Calculated properties

At the r²SCAN level, a pair made of interstitial F and interstitial H in monoclinic ZrO₂ (P2₁/c, No. 14) (charge +1, C1 symmetry, atom: the defect's H, with 1 O and 1 Zr as neighbours) shows a highest local vibrational mode (LVM) frequency with only this atom allowed to move of 3480 cm⁻¹, a single-atom vibrational frequency along the axis of intermediate stiffness with all other atoms frozen of 848 cm⁻¹ and a single-atom vibrational frequency in the softest direction with all other atoms frozen of 768 cm⁻¹.

According to r²SCAN, interstitial F in α-quartz SiO₂ (charge 0, C1 symmetry, atom: the defect's F, with 1 Si as neighbours) has a highest local vibrational mode (LVM) frequency with only this atom allowed to move of 635 cm⁻¹, a single-atom vibrational frequency along the axis of intermediate stiffness with all other atoms frozen of 290 cm⁻¹ and a single-atom vibrational frequency in the softest direction with all other atoms frozen of 280 cm⁻¹.